Simulation summary

Calculations on HfTi3O8 (space group P2) (+3% biaxial strain in the (001) plane) with PBEsol yield a hole effective mass (harmonic mean over directions) of 1.603 m_0, an E_strain of 18.22 meV atom⁻¹ and a mean biaxial stress (tension positive) of 9.015 GPa.
Calculations on Mo3 S6 Se2 W1 (space group P-6m2, hexagonal) (+1.5% uniaxial strain along [11-20]) with GFN1-xTB (tight binding) yield a hole effective mass (harmonic mean over directions) of 1.167 m_0, an E_strain of 1.800 meV atom⁻¹ and a stress along the uniaxial loading direction (positive for tension) of 2.087 GPa.
Calculations on cubic Y2O3 (space group Ia-3, cubic) (-1% biaxial strain in the (001) plane) with PBEsol (remark: doubtful) yield a hole effective mass (harmonic mean over directions) of 4.666 m_0.
With r2SCAN, we obtain for Ga1 La2 O6 Sc1 (space group Fm-3m, cubic) (remark: doubtful) a hole effective mass (harmonic mean over directions) of 0.975 m_0.
Calculations on Y3AlO6 (space group Cm) (-2.4% biaxial strain in the (001) plane) with PBEsol (remark: doubtful) yield a hole effective mass (harmonic mean over directions) of 3.362 m_0.
With LAK, we obtain for InGaAlP3 (space group P3m1) a hole effective mass (harmonic mean over directions) of 0.369 m_0.
Calculations on Al2 Ga1 N3 (space group Cm, monoclinic) with PBE yield a hole effective mass (harmonic mean over directions) of 0.628 m_0.
With PBEsol, we obtain for stishovite (SiO2) (space group P42/mnm, tetragonal) (remark: doubtful) a hole effective mass (harmonic mean over directions) of 1.223 m_0.